First-principles data

orthorhombic Co6Ga3Nb2Ti (Immm) | r2SCAN+rVV10 (remark: doubtful: it includes the strain energy of another functional's geometry) | energy relative to the composition-weighted average of TiCo2Ga and NbCo2Ga in their Fm-3m forms: 3.924 meV/atom